Calculated properties

Compound  Case  Method  Remark  Result
clean Pt(111)  one impact of a neutral 4 eV Xe atom, incident at 45° from the normal, on a line that passes 0.94 Å from Pt at the top and 1.90 Å from Pt at the top, slab at 0 K, at the moment of the greatest force on the projectile  r²SCAN molecular dynamics  the total energy wasn't well conserved; one trajectory, not a mean  kinetic energy of the projectile 2.71 eV
clean W(100)  one impact of a neutral 15 eV He atom, incident along the normal, on a line that passes 1.18 Å from W at the top and 1.79 Å from W at the top, slab at 0 K, depths below the host's highest atom, negative above it  r²SCAN molecular dynamics  one trajectory, not a mean  instantaneous projectile kinetic energy (t = 13.7 fs) 8.25 eV; instantaneous projectile kinetic energy (t = 17.1 fs) 6.29 eV; instantaneous projectile kinetic energy (t = 27.6 fs) 8.72 eV; instantaneous projectile kinetic energy (t = 36.9 fs) 10.30 eV; instantaneous projectile kinetic energy (t = 42.3 fs) 13.28 eV; instantaneous projectile kinetic energy (t = 49.9 fs) 13.60 eV